First-principles data

* CrV2Se6 (C2/m): r2SCAN+rVV10 formation energy -0.77 eV/atom
* Mo2IrPt (Pmmm): r2SCAN formation energy -0.32 eV/atom
* monoclinic Rb₂AgInBr₆ (P2₁/c, No. 14): r2SCAN+rVV10 formation energy -1.32 eV/atom
* orthorhombic Rh₃B₂ (Fdd2, No. 43): r2SCAN formation energy -0.33 eV/atom